Within DFT-r2SCAN, an O atom (bonded to 2 In and 1 Zn at 1.96 to 2.14 Å) in In-Zn-O in the amorphous phase (In:Zn at. ratio 1:1) (defect-free, quenched sample 1) (remark: such values missed their lab check; a learned potential made the glass) is found to have a ¹⁷O quadrupolar coupling constant C_Q of 4.34 MHz and an asymmetry parameter of the nuclear quadrupole interaction of 0.77. HCO adsorbate on NiSi2(111), Si-terminated was studied in RPBE//rev-vdW-DF2 (remark: the same calculation in rev-vdW-DF2 missed its lab check), where its energy of formation from CH4(g), H2O(g) and H2(g) equals 2.30 eV. Within r²SCAN+rVV10, an isolated Cu adatom on Cu(111) carrying one Cl atom per four surface atoms (remark: this method missed its lab check on metal adatoms; the added element's arrangement is assumed) is found to have an E_b of the adatom relative to the free atom (negative = bound) of -3.636 eV. The W_{Ru} defect in cubic RuTi (space group Pm-3m) was studied in DFT-r2SCAN (remark: not checked against measurements), where its W impurity formation energy, referenced to bulk W and bulk Ru equals 1.61 eV. Within DFT-r2SCAN, Mo_Al-V_Al pair in monoclinic Al8Mo3 (space group C2/m) (cell with β = 101°) (remark: not checked against measurements; uses lower magnetic states in which it wasn't relaxed) is found to have a complex binding energy for Al vacancy and Mo on Al's site (energy cost of separating the pair) of 1.32 eV. Within ωB97M-V//ωB97X-D3(BJ), the gas-phase dissociation ReO2F3⁻ → ReO2F2⁻ + F (remark: not checked against measurements) is found to have a dissociation energy (T = 0 K) of 4.45 eV. a wurtzite-phase AlN(0001) capacitor with MoO2-terminated SrMoO3(001) top and bottom electrodes shorted together (8 cation planes thick, cubic perovskite SrMoO3 strained to fit the film, single domain) was studied in r²SCAN+rVV10 (remark: this method missed its lab check; an electrode reconstructed; an interface reacted; sensitive to spin; includes any change in the interface's bonding), where its n-type Schottky barrier for P away from the electrode relative to P toward it equals 1.34 eV, its electron barrier change ΔΦ_n upon switching, scaled to the thick-film limit (polarization away from the electrode minus toward it) equals 1.41 eV and its screening length λ_eff equals 0.046 angstrom. An isolated [110] wire in vacuum, 0.48 nm in diameter, of tetragonal tungsten disilicide (space group I4/mmm) (6 atoms per repeat, as W2Si4, 300 K, current along the wire) was studied in DFT-r2SCAN (remark: not checked against measurements; partly reconstructed from the ideal cut; magnetic here, unlike the bulk, perhaps spuriously; another spin state competes), where its G_ball (ΔE_F = -0.2 eV) equals 2.52 G₀, its G_ball (ΔE_F = -0.1 eV) equals 2.36 G₀, its G_ball (ΔE_F = +0.1 eV) equals 1.78 G₀ and its G_ball (ΔE_F = +0.2 eV) equals 2.52 G₀. Within harmonic transition-state theory on r²SCAN+rVV10//rev-vdW-DF2, the reaction SiF2I* → SiFI* + F* on Si-terminated Mo3Si(110) (remark: the same calculation in rev-vdW-DF2 missed its lab check on barriers) is found to have a log10 k_fwd (s⁻¹) at 200 °C of 3.5, a log10 k_fwd (s⁻¹) at 300 °C of 5.1, a log10 k_fwd (s⁻¹) at 400 °C of 6.2 and a log10 of the reverse rate constant in s⁻¹ at 300 °C, per site at unit coverages of 9.0. Within optB88-vdW//rev-vdW-DF2, the reaction Ti(N(CH3)2)2(NH)Cl2* → Ti(N(CH3)2)2Cl2* + NH* on N/Ti-terminated TiN(100) (remark: this method puts whole depositions too far uphill) is found to have a reaction energy at infinite separation of the adsorbed species of 0.94 eV. An In atom (bonded to 7 O; 3.69 Å from the defect) at an O vacancy holding one H (charge +1; as H on metal; the missing O was bonded to 2 In and 2 Zn; nearest metals Zn at 1.8 Å, Zn at 1.9 Å, In at 2.0 Å, In at 2.6 Å and In at 3.7 Å) in amorphous In-Ga-Zn oxide (In:Ga:Zn = 4:2:3) was studied in DFT-r2SCAN (remark: such values missed their lab check, which had only other elements; a learned potential made the glass), where its indium-115 quadrupolar coupling C_Q equals -141 MHz and its asymmetry parameter of the nuclear quadrupole interaction equals 0.54. Within r²SCAN+rVV10 + transition-state theory with a kT/h prefactor, vacant O site near the junction of Si4O5N2 with the (001) surface of Si (1.9 Å into the amorphous Si4O5N2 from interface 1, total charge 0, reaction: Si-Si + H2 → Si-H + H-Si) (remark: one path at one site in one model; not checked against measurements) is found to have a log10 k_f (k_f in s⁻¹, ZPE-corrected) at 125 °C of -9.1, a log10 k_f (k_f in s⁻¹, ZPE-corrected) at 400 °C of 0.1, a log10 k_−1 (k_−1 in s⁻¹, reverse step, ZPE-corrected) at 125 °C of -12.3 and a log10 k_−1 (k_−1 in s⁻¹, reverse step, ZPE-corrected) at 400 °C of -1.8. The Y_{Sn} defect in rutile tin dioxide was studied in DFT-HSE06 (remark: a lower state may be missing; a further charge may be stable; not checked against measurements), where its lower end of the stable charge-state range equals -1 e. Within optB88-vdW//rev-vdW-DF2, the elementary step CHCHC(CC)CHCHCC* + O* → CCHC(CC)CHCHCC* + OH* on Ru(0001) (remark: the same calculation in rev-vdW-DF2 missed its lab check) is found to have a barrier height from the separately adsorbed reactants of 1.39 eV. Within DFT-HSE06, Ti on Si's site next to a vacancy of C in 4H-SiC (space group P63mc) (4H polytype, charge -1, spin 1/2, on the hexagonal site of C and the quasi-cubic site of Si, about Cs symmetry, nucleus: C with 4 Si at 1.88 to 1.93 Å, 3.42 Å from the atom with the most spin, mean of 2 alike) is found to have a smallest-magnitude principal component of the carbon-13 HFC tensor of 41.4 MHz, a ¹³C hyperfine principal value A_2 (intermediate in magnitude) of 41.7 MHz, a ¹³C hyperfine principal value A_zz (largest in magnitude) of 59.1 MHz and a core contribution to A_iso(¹³C) of -5.46 MHz. wurtzite-type AlN with calcium substituted on 8.33% and tantalum on 4.17% of the cation sites (stress-free, one quasi-random Al42Ca4Ta2N48 cell) was studied in r²SCAN+rVV10, where its mass density equals 3.662 g/cm³, its effective polar phonon frequency perpendicular to c equals 630 cm^-1 and its effective polar phonon frequency for E ∥ c equals 568 cm^-1. vacant O site near the boundary between non-crystalline HfO2 and non-crystalline InGaZnO4 (2.0 Å into the amorphous InGaZnO4 from interface 2, total charge +2, reaction: H in the O vacancy + H on a nearby anion → the vacancy + H2) was studied in DFT-r2SCAN (remark: one path at one site in one model; an end point may not be fully relaxed; a higher saddle may be missing; not checked against measurements), where its back-reaction barrier, E_b,rev equals 0.82 eV. Within DFT-r2SCAN, a Zn atom (bonded to 4 O; 3.74 Å from the defect) at an O vacancy (charge 0; the missing O was bonded to 1 In, 2 Ga and 1 Zn; nearest metals Zn at 1.7 Å, Ga at 1.8 Å, Ga at 1.9 Å, In at 2.5 Å and Zn at 3.7 Å) in a-InGaZnO4 at a low density of 5.24 g/cm³ (remark: not checked against measurements; a learned potential made the glass; with the core hole its sign may differ) is found to have an initial-state Zn 1s core-level shift (CLS) from the mean Zn binding energy in the defect-free film of 0.06 eV and an initial-state zinc 1s core-electron binding energy minus that of the same atom without the defect of 0.45 eV. Within DFT-HSE06, the Zn_{Si}–Zn_{Si} center in diamond cubic silicon (charge 0, spin 1, about D3d symmetry, nucleus: Si with 4 Si at 2.34 to 2.36 Å, 2.34 Å from the atom with the most spin, mean of 12 alike) (remark: the ground state is unsure; probably depends on the cell's size; the isotropic part lacks core polarization) is found to have a ²⁹Si Fermi contact term of 1.95 MHz and an anisotropic HF interaction constant b for ²⁹Si (defined by A∥ = a + 2b) of -1.07 MHz. pseudomorphic Zn on W(110) (1 monolayer) was studied in r²SCAN+rVV10, where its Φ equals 4.52 eV, its min. distance, first deposited layer to substrate tungsten atoms equals 2.67 angstrom, its QTAIM (Bader) charge per atom of the first layer equals -0.06 e and its abs(m_s) per atom in the topmost layer, Hirshfeld partitioning equals 0.00 μB. Within optB88-vdW//rev-vdW-DF2, AlCpCl adsorbed on Al-terminated θ-CuAl2(001) (remark: the same calculation in rev-vdW-DF2 missed its lab check) is found to have a formation energy (reference phases: Al(s), CH4(g), HCl(g), H2(g)) of 3.42 eV. a C dangling bond (backed by three C, a C on a Si site of the top layer) with N in place of the C near the interface of SiO2 on the polar faces of 4H-SiC (model 4) (1.1 Å into the 4H-SiC from interface 1, the Si face, (0001), of 4H-SiC against SiO2) was studied in DFT-HSE06 (remark: one site in one model), where its net spin moment of the cell at charge -1 equals 1 μB, its shortest bond distance from the N atom, to a neighbouring C, charge state -1 equals 1.5 angstrom, its IAO charge of the N atom, charge state -1 equals -0.31 e and its peak single-atom spin from Hirshfeld population analysis, on N, in the -1 charge state equals 0.55 μB. amorphous SiO2 bearing 4.1 Si-CH3 per nm², with adsorbed O2 (coverage 0.69 per nm², intact) was studied in HSE06-D3//r²SCAN+rVV10 (remark: not checked against measurements; one small patch, and a learned potential made the glass; at best metastable, as a reacted form is lower in r2SCAN+rVV10), where its E_ad (negative values indicate attraction to the surface) equals -0.10 eV. Within CCSD(T)//ωB97X-D3(BJ), the gas-phase dissociative electron attachment e⁻ + MoOCl(NMe2) → MoO(NMe2)⁻ + Cl (remark: not checked against measurements; some of this molecule's thresholds have a large triples correction; a ground state's spin is unsure) is found to have a thermochemical onset at 0 K of 3.57 eV.